DFT results

With PET-MAD-S 1.6 (machine-learned potential), we obtain for Ga3PAsSb (P3m1) (remark: without LO-TO splitting) a highest zone-center phonon of 353 cm-1.
Calculations on Ba4H4At3I (I4mm) with optB88-vdW yield an elastic constant C33 of 27.20 GPa, an elastic constant C44 of 17.88 GPa, a Poisson's ratio (Hill average) of 0.256, a longitudinal speed of sound in a polycrystal of 2.794 km/s, a transverse speed of sound in a polycrystal of 1.600 km/s and an elastic Debye temperature of 168.7 K.
Calculations on GeSi3 (P3m1) with PBEsol (remark: doubtful: two programs disagree under PBEsol) yield a lattice thermal conductivity along the c axis at 300 K of 47.65 W/(m K). In experiments on Si0.75Ge0.25 (alloy, amorphous), the thermal conductivity is 0.76 W/(m K) (298 K, sputtered film, out-of-plane).
With r2SCAN, we obtain for ordered Mo0.375W0.625 (Pmm2) (at the lattice parameters of Nb3W5) an electron-phonon coupling constant λ of 0.281 and an electrons' mean free path at 300 K of 9.717 nm.
With HSE06, we obtain for MnAlF5 (Immm) ((100) biaxial strain, ε = +2.4%) a largest spin moment on one atom of 4.466 μB, an energy relative to the unstrained cell of 9.614 meV/atom and a mean in-plane stress, positive in tension of 4.975 GPa. Measurements on unstrained MnAlF5 (phase not stated) find an ordered moment of 4.05 μB (for Mn, 1.2 K).
With PBEsol, we obtain for MnCoNiCd (F-43m) a density of states within about 0.2 eV of the Fermi level of 0.746 states/eV per atom, a mean Fermi velocity of 2.392 10⁵ m/s, a spin polarisation near the Fermi level of 10.71 %, a shear modulus (Hill average) of 57.36 GPa, a Young's modulus (Hill average) of 153.7 GPa and an elastic constant C11 of 193.1 GPa.
With PBEsol, we obtain for ordered Sc0.75In0.25N (P4/mmm) a volume of 11.5 Å³/atom.
Calculations on Sr2Na2NiO2Se2 (I4/mmm) with PET-OMat-S (machine-learned potential) yield an elastic constant C44 of 31.92 GPa, a Poisson's ratio (Hill average) of 0.249, a longitudinal speed of sound in a polycrystal of 4.736 km/s, a transverse speed of sound in a polycrystal of 2.739 km/s and an elastic Debye temperature of 335.7 K.